First-principles data

crystal, space group, case, method, electron band mass [m_e]
Al3P2As, P3m1, -, PBEsol, 0.32
SiPH6F, -, sheet, TPSS, 1.21